Simulation summary

Within r2SCAN meta-GGA, KY(SeO3)2 (Pnma) is found to have a frequency of the strongest IR mode of 705 1/cm, an intensity of the strongest IR band of 1603 km/mol, an IR intensity summed over all modes of 5777 km/mol and an ωLO,max of 878 1/cm.

Within r2SCAN + spin-orbit coupling, positive charge carriers (holes) in half-Heusler lithium zinc arsenide (F-43m, no. 216) is found to have a Seebeck coefficient S at T = 600 K and doping concentration 1e+18 cm⁻³ of 556 μV/K, a Seebeck coefficient S at T = 600 K and doping concentration 1e+19 cm⁻³ of 360 μV/K, a Seebeck coefficient S at T = 600 K and doping concentration 1e+20 cm⁻³ of 186 μV/K and a Seebeck coefficient S at T = 600 K and doping concentration 1e+21 cm⁻³ of 73 μV/K.

Within r2SCAN + spin-orbit coupling, V2MoO8 (Cmm2, no. 35) (remark: The undoped crystal's own electrons and holes change the coefficient by 10 μV/K or more up to 10¹⁸ per cm³ at 900 K, and the second set's often at heavier doping and lower temperature too. Those values hang on the gap, and on giving electrons and holes the same relaxation time. r2SCAN usually makes a gap too narrow. HSE06 gives these bands a gap of 2.12 eV) is found to have a thermopower of the undoped material at 600 K assuming DOS-proportional scattering of -534 μV/K and a thermopower of the undoped material at 900 K assuming DOS-proportional scattering of -323 μV/K.

Positive charge carriers (holes) in ordered ZnSnSb0.5As1.5 (C2, no. 5) was studied in r2SCAN + spin-orbit coupling (remark: The undoped crystal's own electrons and holes change the coefficient by 10 μV/K or more up to 10¹⁸ per cm³ at 300 K, up to 10¹⁹ at 600 K and up to 10¹⁹ at 900 K, and the second set's often at heavier doping and lower temperature too. Those values, of which some even have their sign reversed, hang on the gap, and on giving electrons and holes the same relaxation time. r2SCAN usually makes a gap too narrow. HSE06 gives these bands a gap of 0.46 eV), where its (PF/τ)_max (300 K, abs(S) ≥ 100 μV/K) equals 4.6 ×10¹⁰ W/(m K² s), its (PF/τ)_max (600 K, abs(S) ≥ 100 μV/K) equals 21 ×10¹⁰ W/(m K² s) and its (PF/τ)_max (900 K, abs(S) ≥ 100 μV/K) equals 48 ×10¹⁰ W/(m K² s).

Within HSE06 + spin-orbit coupling, holes in CuMg2AlSe4 (I-42m) is found to have a Seebeck coefficient S at T = 600 K and doping concentration 1e+18 cm⁻³ of 724 μV/K, a Seebeck coefficient S at T = 600 K and doping concentration 1e+19 cm⁻³ of 527 μV/K, a Seebeck coefficient S at T = 600 K and doping concentration 1e+20 cm⁻³ of 334 μV/K and a Seebeck coefficient S at T = 600 K and doping concentration 1e+21 cm⁻³ of 169 μV/K.

antimony selenide (C2/m, no. 12) was studied in HSE06 + spin-orbit coupling, where its thermopower of the undoped material at 600 K assuming DOS-proportional scattering equals -513 μV/K and its thermopower of the undoped material at 900 K assuming DOS-proportional scattering equals -370 μV/K.

Within r2SCAN+U, MgFeScO4 (Imma) (at 300 K) is found to have a phonon frequency at 50% of cumulative κ_lat (grain size 100 nm) of 126 1/cm and a phonon frequency at 90% of cumulative κ_lat (grain size 100 nm) of 288 1/cm.

Within HSE06 + spin-orbit coupling, positive charge carriers (holes) in AgAl5Te8 (P-42m, no. 111) is found to have a (S²σ/τ)_max at T = 300 K of 20 ×10¹⁰ W/(m K² s), a (S²σ/τ)_max at T = 600 K of 43 ×10¹⁰ W/(m K² s) and a (S²σ/τ)_max at T = 900 K of 58 ×10¹⁰ W/(m K² s).